Mn6AlGa2Si3 [Immm] by DFT-PBEsol -> mean nearest-neighbour (NN) distance of gallium for a coordination number of 12 2.568 Å